Calculated properties

DFT (LDA) run on YCuCoGe2 (space group I-4m2) (remark: doubtful: it includes the strain energy of another functional's geometry) finished: ΔEf = -0.59 eV atom⁻¹
DFT (r2SCAN) run on HgCdSeTe (space group P3m1, no. 156), +2.4% [1-100] uniaxial strain finished: a-axis length = 4.572 Å, cell parameter along the c axis = 14.66 Å, volumetric mass density = 6.620 g/cm³, average nearest-neighbor distance = 2.740 Å, minimum first-shell coordination distance d_min of Cd = 2.712 Å, maximum first-shell bond length around cadmium = 2.859 Å
SevenNet-l3i5 (machine-learned potential) run on Na2NbVS4 (space group P-6m2, no. 187) finished: ΔEf = -1.10 eV atom⁻¹
WC run on Mg2PbSe2Te (space group Cmc2_1, no. 36) finished: mh* (harmonic average over directions) = 1.385 mₑ
M06-2X run on HfO2 (space group Pmn2_1, no. 31), +1.12% shear, axes [100] and [010] finished: calculated lowest direct band-gap energy E_dir = 8.855 eV; vs lab value: unstrained HfO2 (phase not stated): smallest direct gap = 5.9 eV
SevenNet-0 (machine-learned potential) run on Nb3Al4 (space group Immm, no. 71) (remark: doubtful: it relaxed to a cell whose proportions differ from the given one's by over 8%) finished: lowest optical-branch frequency at the BZ center (negative for an imaginary mode) = 32.70 1/cm
DFT (PBEsol) run on Ba4Ga6O12S (space group I-43m, no. 217) finished: calculated lowest direct band-gap energy E_dir = 2.287 eV
HSE06+D3 run on Zr5SSe9 (space group P3m1), at 4.5 GPa finished: V/N = 22.7 Å3/atom
PBEsol+SOC run on CaLiP (space group P6_3/mmc, no. 194) finished: mh* (harmonic average over directions) = 0.251 mₑ
DFT (r2SCAN) run on cubic CsHgCl3 (space group Pm-3m) finished: density of states within about 0.2 eV of the Fermi energy = 0.101 states/eV per atom, isotropic shear modulus μ (Hill approximation) = 13.05 GPa, Young's modulus (Voigt–Reuss–Hill average) = 34.76 GPa, c11 = 56.24 GPa, c12 = 23.54 GPa, c44 = 11.22 GPa
MGGAC run on Cu2In2Se2TeS (space group P1, no. 1) finished: mh* (harmonic average over directions) = 0.377 mₑ
DFT (r2SCAN) run on PbHgSe2 (space group C2/m, no. 12) finished: mean distance between the selenium site and the 6 closest atoms = 2.983 Å